DFT results

At the r2SCAN ΔSCF on r2SCAN+rVV10 geometries level, a surface Si atom (bonded to 3 N and H; 0.4 Å below the adsorbate-free surface's top heavy atom; one of 3 alike) beside intact adsorbed trisilylamine on bare β-Si3N4(0001) (coverage 0.67 per nm²) (remark: its lab check passed, but had no case like this; the surface is metastable, as it has a lower form; at best metastable, as a reacted form is lower) shows a core-level Si 2p3/2 binding energy (from the vacuum level of the adsorbate-free surface, calibrated to one measured line) of 106.97 eV, a core-level Si 2p3/2 binding-energy shift (relative to the substrate's own line) of 0.16 eV, an initial-state part of the Si 2p3/2 shift (relative to the substrate's own line) of 0.30 eV and a final-state (screening) part of the Si 2p3/2 shift (relative to the substrate's own line) of -0.14 eV.
At the HSE06 ΔSCF on r2SCAN+rVV10 geometries level, a Si atom (in SiH2; bonded to 2 H, and to 2 O of the surface) of the adsorbed product of the step O-H* + O-SiH2Cl* → (O)2SiH2* + HCl (earlier: SiH2Cl2 binds at O-H and loses Cl as HCl) on Si(100)(2×1) with 0.5 ML OH and 0.5 ML H paired on each dimer, with OH confined to one side of the row (surface coverage 0.85 nm⁻²) (remark: its lab check passed, but had no case like this; the surface is metastable, as it has a lower form; the product may have lower forms) shows a core-level Si 2p3/2 binding energy (from the vacuum level of the adsorbate-free surface, calibrated to one measured line) of 106.43 eV and a core-level Si 2p3/2 binding-energy shift (relative to the substrate's own line) of 2.74 eV.